Simulation summary

- tetragonal Cu4 Ga2 Mn1 Ti1 (P4/mmm): WC near-Fermi-level density of states (DOS, window half-width ≈ 0.4 eV) 0.376 states/eV per atom, spin polarisation near the Fermi level 7.04 %, largest single-site spin moment (m_max) 3.720 μ_B
- Co5Ni2Ge4 (P3m1), neutral Co-on-Ni antisite (14-fold site), 33-atom cell: DFT (PBEsol) near-Fermi-level density of states (DOS, window half-width ≈ 0.4 eV) 0.968 states/eV per atom, spin polarisation near the Fermi level -28.11 %, total spin moment per cell 8.014 μ_B, largest single-site spin moment (m_max) 1.104 μ_B
- MgAg3Ga3 (R-3): OFR2 near-Fermi-level density of states (DOS, window half-width ≈ 0.4 eV) 0.244 states/eV per atom
- orthorhombic Ir1 Y1 Zn1 (Cmcm): N12 near-Fermi-level density of states (DOS, window half-width ≈ 0.4 eV) 0.503 states/eV per atom
- trigonal Al11 Co1 (P3̄m1), point defect Al(Co)⁰, calculated in a cell of 48 atoms: HSE06 hybrid DFT near-Fermi-level density of states (DOS, window half-width ≈ 0.4 eV) 0.349 states/eV per atom, spin polarisation near the Fermi level 1.15 %, largest single-site spin moment (m_max) 1.287 μ_B
- hexagonal Ag3 Pt1 (P6̄m2), point defect Ni(Pt), site fraction 1/9: r2SCAN meta-GGA near-Fermi-level density of states (DOS, window half-width ≈ 0.4 eV) 0.352 states/eV per atom
- trigonal Au1 Bi1 Sn1 (P3m1), point defect Li(Sn), site fraction 1/9: rMS-RPBEl (remark: doubtful) near-Fermi-level density of states (DOS, window half-width ≈ 0.4 eV) 0.516 states/eV per atom
- cubic Pd3 S2 Sn2 (I2₁3), point defect Te(S), site fraction 1/8: r2SCAN meta-GGA near-Fermi-level density of states (DOS, window half-width ≈ 0.4 eV) 0.315 states/eV per atom
- MoPd4 (I4/m): HSE12s near-Fermi-level density of states (DOS, window half-width ≈ 0.4 eV) 0.589 states/eV per atom
- rhombohedral Au3 In1 Sn3 (R3̄): r2SCAN meta-GGA near-Fermi-level density of states (DOS, window half-width ≈ 0.4 eV) 0.402 states/eV per atom
- C15 NbCr₂, point defect Hf(Cr), 6.25% Hf doping: DFT (PBEsol) near-Fermi-level density of states (DOS, window half-width ≈ 0.4 eV) 1.006 states/eV per atom
- rhombohedral Hf1 N8 Ti5 Zr2 (R3m), point defect C(N) (site 3 of 8), 4.17% C doping: DFT (PBEsol) near-Fermi-level density of states (DOS, window half-width ≈ 0.4 eV) 0.376 states/eV per atom